DFT results

tetragonal LaNaO6Ti2 in I-42m / hybrid DFT (HSE06) / E_f: -3.16 eV per atom